Relaxed structures from a DFT study of these cases:
- the reaction Zr* + PEt3(g) → Zr(PEt3)* at a top Zr atom (originally bonded to 6 F) on β-ZrF4(100)
- the reaction Zr(PEt3)* + 4 F* → Zr vacancy + ZrF4(PEt3)(g) at a top Zr atom (originally bonded to 6 F) on β-ZrF4(100)
- the reaction Zr* + 4 F* → Zr vacancy + ZrF4(g) at a top Zr atom (originally bonded to 6 F) on β-ZrF4(100)
- the reaction Zr* + 4 F* + PEt3(g) → Zr vacancy + ZrF4(PEt3)(g) at a top Zr atom (originally bonded to 6 F) on β-ZrF4(100)
- the etch reaction ZrF4(s) + PEt3(g) → ZrF4(PEt3)(g) of bulk ZrF4 (C2/c)
- a top Zr atom (originally bonded to 6 F) carrying 1 PEt3 on β-ZrF4(100)

They can include metastable forms and reference structures, such as a clean host or a free molecule. Learned potentials proposed many of the starting structures, and made any amorphous part.

A slab (C6F128H15PZr32), relaxed in r2SCAN+rVV10 with the first 54 atoms held:
182
Lattice="12.5928 0 0 3.1541 12.1914 0 0 0 32.5" pbc="T T F"
F 8.293 0.229 6.013
F 3.203 1.425 6
F 3.574 6.325 6.014
F 11.076 7.521 6
F 10.513 4.226 6.604
F 6.764 6.041 6.618
F 5.794 10.322 6.604
F 14.638 12.137 6.618
F 1.495 4.386 6.896
F 9.369 10.482 6.896
F 5.878 0.895 7.079
F 13.751 6.991 7.079
F 4.005 3.724 7.285
F 11.879 9.819 7.285
Zr 4.113 1.719 7.613
Zr 2.83 5.574 7.57
Zr 11.987 7.815 7.613
Zr 10.704 11.67 7.57
F 10.845 2.102 8.087
F 6.126 8.197 8.088
F 8.74 5.354 8.188
F 4.021 11.45 8.188
F 11.486 5.972 8.32
F 6.767 12.068 8.32
F 4.787 5.819 8.4
F 12.66 11.915 8.4
Zr 11.532 0.152 8.48
Zr 10.416 4.125 8.471
Zr 6.812 6.248 8.48
Zr 5.697 10.221 8.471
F 7.436 0.999 9.049
F 2.662 2.151 9
F 2.717 7.094 9.049
F 10.536 8.247 9.001
F 0.376 1.393 9.327
F 5.309 2.244 9.284
F 8.855 3.015 9.265
F 12.305 3.808 9.312
F 6.688 4.335 9.289
F 8.249 7.488 9.327
F 13.182 8.34 9.285
F 4.135 9.111 9.265
F 7.586 9.904 9.312
F 14.561 10.431 9.289
F 2.225 4.56 9.396
F 10.1 10.656 9.396
F 10.72 0.757 10.428
Zr 7.088 2.545 10.386
Zr 1.327 2.974 10.4
F 10.132 5.055 10.414
F 6.001 6.853 10.428
Zr 2.369 8.641 10.386
Zr 9.201 9.069 10.4
F 5.413 11.15 10.414
F 6.195 0.953 11.434
F 14.094 7.047 11.448
F 9.713 7.287 11.445
F 1.831 1.194 11.457
F 8.637 1.643 11.489
F 3.095 3.338 11.494
F 8.027 4.058 11.458
F 3.923 7.742 11.488
F 10.955 9.442 11.503
F 13.489 9.58 11.537
F 3.308 10.154 11.458
F 8.667 10.746 11.533
F 12.281 2.459 11.567
F 5.621 3.465 11.564
F 13.394 4.636 11.553
F 7.572 8.552 11.567
Zr 9.383 5.395 12.337
Zr 4.663 11.483 12.346
F 12.211 0.097 12.372
Zr 10.61 1.465 12.367
F 10.289 3.487 12.384
F 7.495 6.196 12.368
Zr 5.887 7.56 12.369
F 5.58 9.58 12.367
F 5.087 5.681 12.746
F 12.96 11.785 12.74
F 11.386 5.676 12.78
F 6.666 11.778 12.793
F 2.69 5.178 13.13
F 12.48 7.879 13.122
F 10.561 11.268 13.147
Zr 8.686 12.082 13.15
F 4.597 1.787 13.186
Zr 4.29 3.816 13.176
Zr 13.398 5.988 13.17
Zr 12.185 9.911 13.167
F 6.913 1.287 13.918
F 1.49 0.645 13.988
F 9.305 1.799 13.974
F 2.639 2.848 14.048
F 8.612 4.352 14.011
F 9.388 6.764 13.963
F 2.173 7.337 14
F 4.576 7.879 13.973
F 14.104 9.727 14.036
F 8.377 10.12 14.009
F 3.927 10.412 14.005
F 11.81 1.856 14.097
F 6.217 3.68 14.065
F 13.082 4.065 14.078
F 7.086 7.965 14.083
F 10.575 8.927 14.079
F 4.914 0.149 15.108
Zr 7.809 2.737 15.092
F 4.154 4.608 15.121
F 12.701 6.322 15.104
Zr 8.861 8.414 15.131
Zr 3.104 8.826 15.133
F 12.069 10.723 15.092
Zr 0.967 2.296 15.164
F 9.584 3.226 16.08
F 4.894 9.228 16.133
F 8.2 0.981 16.172
F 2.667 1.462 16.199
F 6.032 2.215 16.155
F 8.067 6.766 16.203
F 3.505 7.031 16.211
F 13.941 8.327 16.234
F 9.77 10.026 16.224
F 1.88 3.869 16.297
F 10.456 7.563 16.279
F 0.284 0.705 16.357
F 2.702 10.399 16.379
F 12.145 3.066 16.471
F 7.357 4.219 16.522
F 7.472 9.155 16.481
Zr 4.525 1.115 17.038
Zr 11.254 11.254 17.023
Zr 3.334 5.13 17.054
Zr 12.372 7.24 17.055
F 13.257 11.884 17.105
F 11.485 5.365 17.189
F 5.383 5.711 17.232
F 6.764 11.461 17.19
F 11.96 9.312 17.333
F 4.122 3.203 17.369
F 14.082 6.06 17.42
F 9.405 12.17 17.428
Zr 10.647 3.542 17.913
Zr 7.308 5.747 17.892
Zr 5.999 9.592 17.939
Zr 15.14 11.795 17.976
F 9.236 5.231 18.194
F 4.494 11.098 18.161
F 11.387 1.571 18.348
F 7.018 7.667 18.452
F 9.045 2.698 18.568
H 1.629 2.073 18.695
F 4.573 8.529 18.652
F 4.415 1.133 18.923
F 3.431 5.187 18.933
F 12.213 7.25 18.929
F 14.358 10.325 18.898
F 11.393 11.355 18.9
F 6.838 4.983 19.547
F 11.46 3.998 19.573
F 6.774 10.168 19.576
C 1.758 2.337 19.751
H 2.713 2.851 19.844
H 0.966 3.037 20.017
H 2.543 0.403 20.336
H 9.809 0.963 20.272
P 0.184 0.142 20.558
C 1.745 1.09 20.63
H 4.345 10.195 20.84
H 14.468 9.728 21.218
C 10.11 0.731 21.293
H 11.739 2.154 21.286
C 11.572 1.104 21.543
C 3.738 10.817 21.503
H 13.069 11.864 21.463
H 1.921 1.353 21.678
H 9.461 1.305 21.956
C 15.134 10.028 22.026
H 4.392 11.124 22.327
H 2.892 9.125 22.526
H 11.844 0.984 22.598
H 14.563 10.605 22.754

A slab (C6F128H15PZr32), relaxed in r2SCAN+rVV10 with the first 54 atoms held:
182
Lattice="12.5928 0 0 3.1541 12.1914 0 0 0 32.5" pbc="T T F"
F 8.293 0.229 6.013
F 3.203 1.425 6
F 3.574 6.325 6.014
F 11.076 7.521 6
F 10.513 4.226 6.604
F 6.764 6.041 6.618
F 5.794 10.322 6.604
F 14.638 12.137 6.618
F 1.495 4.386 6.896
F 9.369 10.482 6.896
F 5.878 0.895 7.079
F 13.751 6.991 7.079
F 4.005 3.724 7.285
F 11.879 9.819 7.285
Zr 4.113 1.719 7.613
Zr 2.83 5.574 7.57
Zr 11.987 7.815 7.613
Zr 10.704 11.67 7.57
F 10.845 2.102 8.087
F 6.126 8.197 8.088
F 8.74 5.354 8.188
F 4.021 11.45 8.188
F 11.486 5.972 8.32
F 6.767 12.068 8.32
F 4.787 5.819 8.4
F 12.66 11.915 8.4
Zr 11.532 0.152 8.48
Zr 10.416 4.125 8.471
Zr 6.812 6.248 8.48
Zr 5.697 10.221 8.471
F 7.436 0.999 9.049
F 2.662 2.151 9
F 2.717 7.094 9.049
F 10.536 8.247 9.001
F 0.376 1.393 9.327
F 5.309 2.244 9.284
F 8.855 3.015 9.265
F 12.305 3.808 9.312
F 6.688 4.335 9.289
F 8.249 7.488 9.327
F 13.182 8.34 9.285
F 4.135 9.111 9.265
F 7.586 9.904 9.312
F 14.561 10.431 9.289
F 2.225 4.56 9.396
F 10.1 10.656 9.396
F 10.72 0.757 10.428
Zr 7.088 2.545 10.386
Zr 1.327 2.974 10.4
F 10.132 5.055 10.414
F 6.001 6.853 10.428
Zr 2.369 8.641 10.386
Zr 9.201 9.069 10.4
F 5.413 11.15 10.414
F 6.194 0.955 11.437
F 14.094 7.045 11.443
F 9.712 7.287 11.445
F 1.832 1.196 11.458
F 8.637 1.643 11.49
F 3.097 3.342 11.493
F 8.028 4.057 11.461
F 3.923 7.742 11.487
F 10.958 9.441 11.498
F 13.494 9.581 11.541
F 3.31 10.154 11.454
F 8.666 10.745 11.531
F 12.28 2.461 11.567
F 5.621 3.464 11.565
F 13.397 4.635 11.553
F 7.57 8.552 11.566
Zr 9.384 5.394 12.339
Zr 4.662 11.483 12.345
F 12.212 0.098 12.364
Zr 10.61 1.465 12.368
F 10.288 3.486 12.387
F 7.495 6.195 12.37
Zr 5.886 7.56 12.37
F 5.58 9.582 12.373
F 5.088 5.679 12.748
F 12.961 11.786 12.743
F 11.388 5.675 12.776
F 6.666 11.782 12.789
F 2.693 5.182 13.139
F 12.477 7.88 13.115
F 10.561 11.269 13.135
F 4.599 1.788 13.193
Zr 4.29 3.815 13.178
Zr 13.4 5.99 13.166
Zr 12.184 9.912 13.166
Zr 8.685 12.081 13.151
F 6.913 1.28 13.926
F 1.489 0.638 13.991
F 9.303 1.798 13.979
F 2.631 2.847 14.037
F 8.618 4.349 14.02
F 9.391 6.762 13.962
F 2.174 7.352 13.987
F 4.577 7.878 13.971
F 8.376 10.122 14.006
F 3.906 10.414 13.994
F 11.811 1.847 14.098
F 6.222 3.677 14.064
F 13.08 4.066 14.079
F 7.088 7.966 14.081
F 10.571 8.929 14.069
F 14.093 9.733 14.052
F 4.915 0.145 15.11
Zr 7.805 2.734 15.094
F 4.158 4.591 15.128
F 12.71 6.333 15.095
Zr 8.862 8.415 15.127
Zr 3.104 8.829 15.134
F 12.054 10.728 15.09
Zr 0.969 2.293 15.163
F 9.577 3.205 16.099
F 4.911 9.262 16.088
F 8.196 0.981 16.188
F 2.675 1.474 16.187
F 6.026 2.213 16.16
F 8.066 6.766 16.196
F 3.508 7.025 16.2
F 13.943 8.328 16.237
F 9.769 10.029 16.223
F 1.884 3.869 16.3
F 10.457 7.576 16.27
F 0.306 0.701 16.381
F 2.714 10.386 16.409
F 12.147 3.064 16.457
F 7.362 4.214 16.53
F 7.475 9.158 16.476
Zr 4.517 1.107 17.042
Zr 12.371 7.24 17.047
Zr 11.255 11.254 17.027
Zr 3.335 5.129 17.062
F 11.47 5.373 17.12
F 13.27 11.862 17.09
F 5.386 5.702 17.242
F 6.725 11.46 17.163
F 11.96 9.313 17.343
F 4.117 3.197 17.389
F 14.08 6.062 17.418
F 9.394 12.163 17.443
Zr 10.662 3.563 17.9
Zr 7.317 5.749 17.893
Zr 5.996 9.582 17.917
Zr 15.135 11.794 17.997
F 9.253 5.253 18.187
F 4.473 11.064 18.228
F 11.369 1.571 18.32
F 7.046 7.668 18.45
F 4.582 8.434 18.522
F 9.093 2.751 18.657
F 4.355 1.1 18.923
F 3.42 5.195 18.942
F 12.174 7.221 18.917
F 14.338 10.341 18.937
F 11.413 11.383 18.901
H 1.6 2.139 19.014
F 11.606 4.055 19.481
F 6.802 10.143 19.542
F 6.858 4.989 19.553
C 1.787 2.285 20.085
H 2.797 2.678 20.184
H 1.086 3.041 20.437
H 3.713 9.375 20.425
H 2.389 0.243 20.494
P 12.597 0.206 20.642
C 1.652 0.969 20.85
H 11.462 2.296 20.781
H 10.392 0.963 21.141
H 5.052 10.097 21.327
C 11.383 1.374 21.358
C 4.005 9.798 21.384
H 14.647 10.644 21.789
C 3.102 10.961 21.771
H 1.84 1.117 21.917
H 3.928 9.003 22.128
C 11.54 1.67 22.847
H 3.347 11.331 22.771
H 12.537 2.049 23.079
H 10.823 2.436 23.144
H 11.358 0.79 23.463

A slab (C6F128H15PZr32), relaxed in r2SCAN+rVV10 with the first 54 atoms held:
182
Lattice="12.5928 0 0 3.1541 12.1914 0 0 0 32.5" pbc="T T F"
F 8.293 0.229 6.013
F 3.203 1.425 6
F 3.574 6.325 6.014
F 11.076 7.521 6
F 10.513 4.226 6.604
F 6.764 6.041 6.618
F 5.794 10.322 6.604
F 14.638 12.137 6.618
F 1.495 4.386 6.896
F 9.369 10.482 6.896
F 5.878 0.895 7.079
F 13.751 6.991 7.079
F 4.005 3.724 7.285
F 11.879 9.819 7.285
Zr 4.113 1.719 7.613
Zr 2.83 5.574 7.57
Zr 11.987 7.815 7.613
Zr 10.704 11.67 7.57
F 10.845 2.102 8.087
F 6.126 8.197 8.088
F 8.74 5.354 8.188
F 4.021 11.45 8.188
F 11.486 5.972 8.32
F 6.767 12.068 8.32
F 4.787 5.819 8.4
F 12.66 11.915 8.4
Zr 11.532 0.152 8.48
Zr 10.416 4.125 8.471
Zr 6.812 6.248 8.48
Zr 5.697 10.221 8.471
F 7.436 0.999 9.049
F 2.662 2.151 9
F 2.717 7.094 9.049
F 10.536 8.247 9.001
F 0.376 1.393 9.327
F 5.309 2.244 9.284
F 8.855 3.015 9.265
F 12.305 3.808 9.312
F 6.688 4.335 9.289
F 8.249 7.488 9.327
F 13.182 8.34 9.285
F 4.135 9.111 9.265
F 7.586 9.904 9.312
F 14.561 10.431 9.289
F 2.225 4.56 9.396
F 10.1 10.656 9.396
F 10.72 0.757 10.428
Zr 7.088 2.545 10.386
Zr 1.327 2.974 10.4
F 10.132 5.055 10.414
F 6.001 6.853 10.428
Zr 2.369 8.641 10.386
Zr 9.201 9.069 10.4
F 5.413 11.15 10.414
F 6.198 0.956 11.439
F 14.096 7.046 11.445
F 9.711 7.286 11.444
F 1.83 1.195 11.457
F 8.638 1.644 11.491
F 3.094 3.338 11.495
F 8.028 4.056 11.462
F 3.924 7.743 11.487
F 10.956 9.438 11.503
F 13.493 9.581 11.543
F 3.309 10.154 11.455
F 8.665 10.747 11.529
F 12.28 2.461 11.567
F 5.621 3.466 11.562
F 13.395 4.637 11.55
F 7.569 8.553 11.566
Zr 9.384 5.393 12.339
Zr 4.662 11.484 12.345
F 12.211 0.098 12.365
Zr 10.61 1.464 12.367
F 10.288 3.486 12.388
F 7.496 6.195 12.37
Zr 5.885 7.56 12.37
F 5.579 9.583 12.376
F 5.089 5.681 12.748
F 12.96 11.785 12.739
F 11.388 5.676 12.776
F 6.666 11.782 12.787
F 2.692 5.18 13.131
F 12.48 7.88 13.116
F 10.56 11.264 13.134
Zr 8.684 12.079 13.15
F 4.604 1.788 13.189
Zr 4.291 3.815 13.177
Zr 13.401 5.989 13.166
Zr 12.184 9.912 13.168
F 6.915 1.268 13.937
F 1.489 0.64 13.99
F 9.304 1.794 13.98
F 2.641 2.846 14.049
F 8.621 4.349 14.022
F 9.392 6.765 13.959
F 2.176 7.347 13.997
F 4.575 7.885 13.974
F 8.379 10.115 14.002
F 3.903 10.42 13.999
F 11.81 1.847 14.098
F 6.226 3.673 14.061
F 13.085 4.063 14.074
F 7.085 7.963 14.081
F 10.582 8.928 14.088
F 14.091 9.734 14.057
F 4.898 0.142 15.103
Zr 7.811 2.731 15.097
F 4.161 4.612 15.116
F 12.702 6.329 15.095
Zr 8.858 8.409 15.127
Zr 3.104 8.836 15.14
F 12.059 10.75 15.09
Zr 0.966 2.291 15.166
F 6.027 2.213 16.15
F 9.583 3.202 16.103
F 4.905 9.276 16.101
F 8.205 0.984 16.204
F 2.657 1.469 16.197
F 8.061 6.758 16.193
F 3.52 7.04 16.21
F 13.951 8.323 16.235
F 9.758 10.03 16.219
F 1.881 3.877 16.292
F 10.445 7.566 16.279
F 0.29 0.697 16.385
F 2.702 10.391 16.43
F 12.145 3.068 16.454
F 7.368 4.207 16.534
F 7.468 9.155 16.473
Zr 4.511 1.118 17.03
Zr 12.371 7.242 17.042
Zr 11.235 11.246 17.022
Zr 3.336 5.137 17.053
F 11.478 5.371 17.14
F 5.391 5.7 17.241
F 6.729 11.466 17.182
F 13.242 11.856 17.184
F 11.967 9.306 17.299
F 4.119 3.21 17.351
F 14.082 6.067 17.414
F 9.381 12.176 17.426
Zr 10.675 3.564 17.91
Zr 7.319 5.743 17.895
Zr 6 9.585 17.925
Zr 15.145 11.794 18.03
F 9.259 5.25 18.197
F 11.396 1.576 18.329
F 4.484 11.082 18.258
F 7.038 7.659 18.444
F 4.583 8.458 18.552
F 9.097 2.749 18.651
F 4.349 1.161 18.909
F 3.419 5.185 18.931
F 12.177 7.238 18.912
F 11.286 11.245 18.905
F 14.365 10.336 18.976
F 11.642 3.996 19.491
F 6.854 10.111 19.538
F 6.859 4.976 19.552
H 9.502 0.688 19.992
H 1.427 2.06 20.316
H 3.565 9.398 20.49
H 6.084 12.17 20.524
P 12.484 0.26 20.713
H 11.179 2.242 20.992
C 9.707 0.65 21.059
C 1.325 1.332 21.126
H 4.995 10.101 21.249
C 2.637 0.594 21.371
C 11.079 1.227 21.382
C 3.953 9.829 21.41
H 12.758 11.804 21.38
H 3.439 1.313 21.537
H 8.927 1.232 21.55
C 3.105 11.017 21.852
H 1.034 1.903 22.014
H 14.657 10.703 21.964
H 3.927 9.051 22.174
H 5.724 12.145 22.25
H 11.242 1.284 22.464
H 3.426 11.404 22.825
